First-principles data

Task: estimate the PBEsol result for a neutral O vacancy (next to 1 Mo and 1 Ti) in Ba3Ti2MoO9 in P-3m1 (30-atom cell, from the pure elements).
Answer: E_f 5.8 eV

Task: estimate the r2SCAN+rVV10 result for a neutral Rb vacancy in RbAgI2 in I-4m2 (36-atom cell, from the pure elements).
Answer: E_f 3.9 eV

Q: What does r2SCAN give for neutral H_i in strontium chromium arsenide (SrCr2As2) in No. 139 (25-atom host supercell, chemical potentials taken from the elemental phases) (remark: not the ground state)?
A: The E_f is 0.2 eV.

Q: What does MACE-MPA-0+D3(BJ) (machine-learned potential) give for neutral V_Ga (site 3 of 4) in In2Ga2SSe3 in No. 1 (32-atom host supercell, chemical potentials taken from the elemental phases)?
A: The E_f is 2.1 eV.